Compound	Space group	Functional	Remark	Energy of formation [eV per atom]
SnZn₆Sc₆Si₂	C2/m	SevenNet-l3i5 (machine-learned potential)	-	-0.50
Al₄SrBaS₄Se₄	C222	LDA	doubtful: it includes the strain energy of another functional's geometry	-1.49
VTi₅C₆	C2/m	GGA-PBEsol	-	-0.86
Zr₂Ge	P4/nmm	WC	doubtful: it includes the strain energy of another functional's geometry	-0.73
CuAlCo₂	P4mm	RPA@PBEsol	doubtful: it includes the strain energy of another functional's geometry	-0.10
BiSbSeTe₂	R3m	r²SCAN+rVV10	doubtful: it includes the strain energy of another functional's geometry	-0.26
CuPdPtV	F4̄3m	MACE-MPA-0 (machine-learned potential)	-	-0.22
Ta4Ru5	I4/mmm	PET-OMat-S (machine-learned potential)	-	-0.24
Zn₂AgBa	R3̄m	r²SCAN+SOC	-	-0.21
ZrSn2Se6	P-31m	HSE06+D3(BJ)	doubtful: it includes the strain energy of another functional's geometry	-0.73
NiCoB	Aem2	PET-OMat-S (machine-learned potential)	-	-0.25
Ca3Mg2Au2P4	P-3m1	MACE-MPA-0+D3(BJ) (machine-learned potential)	-	-0.95